Simulation summary

## one sulfur atom introduced into the amorphous MoN structure, single cell, lowest-energy site, Mo neighbors at 2.32, 2.48, 2.71 and 2.82 Å
DFT (r2SCAN) results
remark: a most stable site has a host atom moved to another place, and a lower one may have been missed; a learned potential made the glass
lowest of the three normal-mode frequencies of sulfur in a rigid host: 186 cm⁻¹
middle of the three S normal-mode frequencies in a rigid host: 209 cm⁻¹
highest of the three S vibrational frequencies with host atoms fixed: 353 cm⁻¹

## S_ad on PtSi(011) (Si termination), axes b < a < c, 1.3 S atoms/nm², most stable site
rev-vdW-DF2 results
lowest of the three S normal-mode frequencies in a rigid host: 89 cm⁻¹
second lowest of the three S normal-mode frequencies in a rigid host: 94 cm⁻¹
highest of the three vibrational frequencies of S (host atoms fixed): 400 cm⁻¹